Calculated properties

We ran optB88-vdW on the (100) face of InGa4As4Sb (#44) (8.3 Å thick film) and found that its electron affinity (EA) is 4.05 eV.